First-principles data

InGaNSb (space group No. 156), +1% biaxial strain in the (0001) plane, other dimensions held / DFT-LDA (remark: doubtful) / mean Fermi velocity 4.188 10⁵ m/s
GdAuAsSb (space group No. 129) / PBE+U / net magnetic moment 0.00 μB per atom